{"formula": "one H sitting in an O vacancy of amorphous In-Si oxide having In:Si = 14:1", "case": "site average", "xc": "DD-PBE0", "remark": "a learned potential made the glass; not checked against measurements; leaves out levels buried in the valence band, so may be too shallow; some of its traps are shallow in r2SCAN, and may ionise in a larger cell", "filled KS defect level vs. CBM, q = -1 [eV]": -1.17}
{"formula": "H_i defect in amorphous In-Ga-Sn oxide, cation ratio In:Ga:Sn = 1:1:1", "case": "site average", "xc": "HSE06", "remark": "a learned potential made the glass; not checked against measurements; leaves out levels buried in the valence band, so may be too shallow; some of its traps are shallow in r2SCAN, and may ionise in a larger cell", "filled Kohn-Sham defect level relative to the conduction band minimum, charge -1, as a hydroxyl beside two trapped electrons [eV]": -0.89}